Crystal	Space group	Case	Theory	Remark	ΔE$_{sub}$ [eV]
Y6As2PS3	P-1	C substituting for S (site 2 of 2), 1 in 9	PET-MAD-S 1.6 (machine-learned potential)	-	3.3
K$_{3}$H$_{2}$F	Immm, #71	O replacing F, substitution level 1/5	PBEsol+D3(BJ)	doubtful: it includes the strain energy of another functional's geometry	4.3
Ge$_{4}$Si	Cm, #8	B replacing Si (site 2 of 2), substitution level 1/6	r²SCAN+SOC	doubtful: it includes the strain energy of another functional's geometry	0.9
Ga$_{2}$AlB$_{2}$P$_{5}$	Cm, #8	Sn replacing Ga (site 2 of 2), substitution level 1/10	PBEsol	-	1.8
Ca4PdAg	P4/mcc	Pt substituting for Pd, 1 in 4	PET-OMat-S (machine-learned potential)	-	-0.6
HfZr$_{2}$TiN$_{4}$	P4mm, #99	Nb replacing Zr (site 1 of 2), substitution level 1/8	r2SCAN	-	1.4
NiCu$_{2}$Al$_{2}$	R3m, #160	In replacing Al (next to 6 Al and 6 Cu), substitution level 1/14	PBEsol	-	1.1
CdHg$_{3}$Te$_{4}$	R3m, #160	In replacing Hg (site 2 of 3), substitution level 1/12	SevenNet-l3i5+D3(BJ) (machine-learned potential)	-	-0.3
SrPtZn	P6$_{3}$/mmc, #194	Mg replacing Zn, substitution level 1/8	r2SCAN	-	0.3
Hf4Co7Ge6	Im-3m	Cd substituting for Ge, 1 in 12	LDA	doubtful: it includes the strain energy of another functional's geometry	2.0
Ta2NbWSe8	Pmm2	Bi substituting for Se (next to 1 Ta and 2 W), 1 in 16	rev-vdW-DF2	doubtful: it includes the strain energy of another functional's geometry	2.1
HfSe$_{3}$	P2$_{1}$/m, #11	Rh replacing Se (site 1 of 3), substitution level 1/24	r²SCAN+D3(BJ)-ATM	doubtful: it includes the strain energy of another functional's geometry	1.7
Mg$_{2}$YPt$_{9}$	P4/mmm, #123	Ag replacing Mg, substitution level 1/4	PBEsol	-	2.6
BiB$_{2}$O$_{4}$F	P3$_{2}$, #145	Ge replacing B (next to 1 F and 3 O), substitution level 1/6	HSE06	-	4.6
CaNi$_{4}$Ga$_{8}$	C2/m, #12	Ge replacing Ga (site 3 of 4), substitution level 1/16	HSE06	-	0.5
Ti$_{2}$TaNbO$_{8}$	Cm, #8	N replacing O (site 1 of 8), substitution level 1/32	HSE06	doubtful: the run may have ended in a false, metastable or unconverged electronic or spin state	1.7
InGa$_{4}$P$_{2}$Sb$_{3}$	Cm, #8	As replacing Sb (next to 2 Ga and 2 In), substitution level 1/9	HSE06	-	-0.5
Ba$_{2}$MgAg$_{3}$Sn$_{4}$	C222, #21	Bi replacing Sn (site 1 of 3), substitution level 1/12	MACE-MPA-0 (machine-learned potential)	-	0.0
Al$_{2}$CS	P$\bar{4}$m2, #115	Sn replacing Al, substitution level 1/16	PBEsol	doubtful	2.0
SrLaNiO4	I4mm	Sn substituting for Ni, 1 in 5	r2SCAN	-	-1.7
TiW$_{2}$NbSe$_{8}$	P$\bar{6}$m2, #187	Sb replacing W, substitution level 1/8	rVV10	-	3.5
ScInN$_{2}$	C2/c, #15	C replacing N (next to 3 In and 3 Sc), substitution level 1/16	MACE-MPA-0 (machine-learned potential)	-	2.6
Ti$_{5}$Ge$_{3}$	P6$_{3}$/mcm, #193	Co replacing Ge, substitution level 1/12	HSE06	-	2.7
antifluorite Mg2Ge	Fm-3m	Zr substituting for Mg, 1 in 16	r2SCAN	doubtful	0.7